Simulation summary

formula  functional  remark  transition-state energy for permeation relative to the free atom [eV]
individual S atom on a defect-free, free-standing trigonal prismatic (1H) WSe2 monolayer  RPBE-D3(0) on r2SCAN+rVV10 geometries  r2SCAN+rVV10 missed the one such barrier measured; bonds of the sheet break open; the guest pulls one of the sheet's atoms from its place; partly strain, at r2SCAN+rVV10's lattice constant  2.18